First-principles data

(001)-oriented Ge2Si3 surface [C2/c, #15], 9.3 Å film, hydrogen-capped / LAK / ionization energy: 5.0 eV
Ba2AuSb, film with its surfaces parallel to the (110) planes, about 12 Å thick (on the ordered crystal's own axes) / PBEsol / ionization energy: 3.1 eV